| formula | space group | case | method | remark | result |
|---|---|---|---|---|---|
| TiCuAl | P3m1 | neutral Cu on the Ti site, simulation box of 27 atoms | r²SCAN | doubtful: the moment doesn't fit the electron count, so bands are partly filled on this k-mesh | net spin magnetisation per cell 0.780 μB; largest on-site spin moment 0.203 μB |
| Si2N2O | Cmc21 | neutral Si vacancy, simulation box of 30 atoms | AM05 | - | net spin magnetisation per cell 4 μB; largest on-site spin moment 0.873 μB |
| ordered BiSbS1.5Te1.5 | - | P incorporated on the S sublattice (next to 3 Sb) in a sheet, 1 out of 6 | PBE+D4 | doubtful: the moment doesn't fit the electron count, so bands are partly filled on this k-mesh | net spin magnetisation per cell 0.778 μB; largest on-site spin moment 0.190 μB |
| InGa5Sc2N8 | P-42m | neutral N interstitial, 32-atom cell | r²SCAN | - | net spin magnetisation per cell 1 μB; largest on-site spin moment 0.212 μB |
| chalcopyrite MgSiP2 | I-42d | neutral Si on the P site, simulation box of 32 atoms | r²SCAN | - | net spin magnetisation per cell 1 μB; largest on-site spin moment 0.212 μB |
| Cs2ZrBr3I3 | R3m | neutral Cs vacancy (site 2 of 2), simulation box of 36 atoms | DFT-LDA | doubtful: the moment doesn't fit the electron count, so bands are partly filled on this k-mesh | net spin magnetisation per cell 0.763 μB; largest on-site spin moment 0.066 μB |
| PbTiO3 | Pmm2 | N incorporated on the O sublattice (site 1 of 3), (100)-oriented, in-plane biaxial strain of +0.75%, 1 of 18 sites doped | GGA-PBEsol | - | net spin magnetisation per cell 0.938 μB |
| NiO | R-3m | N incorporated on the O sublattice, 1 out of 14 | GGA-PBEsol | - | net spin magnetisation per cell 0.958 μB; largest on-site spin moment 1.248 μB |
| ordered Ge1.5Si1.5N4 | R3 | neutral Si vacancy, simulation box of 28 atoms | GGA-PBE | - | net spin magnetisation per cell 4 μB |
| KMgP | Cmme | neutral Cu interstitial, -4.5% biaxial strain in the (110) plane of the ordered structure, 24-atom supercell | GGA-PBEsol | doubtful | net spin magnetisation per cell 0.111 μB; largest on-site spin moment 0.008 μB |
| AlSc2N3 | Immm | C incorporated on the N sublattice (site 2 of 2), dopant: C, 6.67% | GGA-PBE | doubtful | net spin magnetisation per cell 0.407 μB; largest on-site spin moment 0.108 μB |
| vacancy-ordered double perovskite Cs2HfCl6 | - | Te incorporated on the Cl sublattice, 1 out of 24 | HSE | - | net spin magnetisation per cell 1 μB; largest on-site spin moment 0.476 μB |